Within PBEsol, B2CoMn (space group #31) is found to have a density of states within about 0.2 eV of the Fermi level of 0.511 states/eV per atom, a spin polarisation near the Fermi level of -48.20 % and a largest spin moment on one atom of 1.557 μB.
Within AM05, Mo on the Nb site in NbO5Ta (space group #6) (1 out of 4) (remark: doubtful: it includes the strain energy of another functional's geometry) is found to have a substitution energy of 2.41 eV.
The (11-20) surface of MgZn2Te3 (space group P3m1) (8.7 Å film) was studied in r2SCAN, where its surface energy equals 0.32 J/m2.
As substituting for Te (site 3 of 6) in a sheet of BiSb3Te6 (1 in 18) was studied in PET-MAD-S 1.6 (machine-learned potential), where its substitution energy equals 0.70 eV.
Within r2SCAN, Sb on the Sn site (site 6 of 6) in ordered Sn0.375Ge0.625 (space group #6) (Sb doping level: 16.7%) is found to have a density of states within about 0.4 eV of the Fermi level of 0.245 states/eV per atom.
The (110) surface of zinc-blende InP (space group F-43m) (10.5 Å film) was studied in PBE+D3(BJ), where its ionization potential equals 5.19 eV. Measurements on the (110) surface of InP (F-43m) find an ionisation energy of 5.77 eV (single crystal, (110) face, 1x1 surface).
Within PBE, a neutral missing Pb atom in lead titanium oxide (PbTiO3) (space group #99) (supercell of 30 atoms) is found to have a calculated widest gap near the Fermi level of 0.764 eV and a calculated gap between filled and empty levels of 0.496 eV.
CoCu (11-20) (space group #187) (t_film = 6.1 Å) was studied in RPBE, where its work function equals 4.30 eV.
Within PET-OMat-S (machine-learned potential), Ge2ScV (space group #31) is found to have a volume of 16.9 Å³/atom.
Within r2SCAN+rVV10, a neutral C interstitial defect in δ-titanium dihydride (space group #225) (supercell of 48 atoms) is found to have a density of states within about 0.4 eV of the Fermi level of 0.438 states/eV per atom.
C2HfNb (space group #59) was studied in LDA, where its density of states within about 0.4 eV of the Fermi level equals 0.288 states/eV per atom.
greenockite (cadmium(II) sulfide) was studied in RPBE, where its calculated smallest direct gap equals 1.281 eV. Experimentally, it has a band gap of 2.4 eV (bulk).